Computed values

1. L12 TaCo3 (Pm-3m), Sn substitutional on Ta, substitution level 1/8: rev-vdW-DF2 near-Fermi-level density of states (DOS, window half-width ≈ 0.4 eV) 1.163 states/eV per atom
2. Pt9Sn2Bi (P4/mmm), neutral Sn on the Pt site (site 3 of 4), cell size N_atoms = 24: HSEsol near-Fermi-level density of states (DOS, window half-width ≈ 0.4 eV) 0.480 states/eV per atom
3. ScGeSe (P4/nmm), neutral Ge vacancy, cell size N_atoms = 24: MS-B86bl (remark: doubtful) near-Fermi-level density of states (DOS, window half-width ≈ 0.4 eV) 0.385 states/eV per atom
4. MgHfZn11 (P-1), Cd substitutional on Zn (site 5 of 7), substitution level 1/22: HSE06 hybrid DFT near-Fermi-level density of states (DOS, window half-width ≈ 0.4 eV) 0.201 states/eV per atom
5. Ga3Al3NAs5 (Pm), neutral Ga-on-Al antisite (next to 1 N), 24-atom cell: r2SCAN-L near-Fermi-level density of states (DOS, window half-width ≈ 0.4 eV) 0.025 states/eV per atom
6. WCo (P63/mmc), Ir substituting for Co, 1 in 18: DFT-LDA near-Fermi-level density of states (DOS, window half-width ≈ 0.4 eV) 0.930 states/eV per atom
7. LiSrZnF6 (P312), neutral F vacancy, cell size N_atoms = 27: r2SCAN meta-GGA near-Fermi-level density of states (DOS, window half-width ≈ 0.4 eV) 0.529 states/eV per atom
8. Zr10Ga6C (P-31m), neutral B in an interstitial position, cell size N_atoms = 34: r2SCAN meta-GGA near-Fermi-level density of states (DOS, window half-width ≈ 0.4 eV) 0.712 states/eV per atom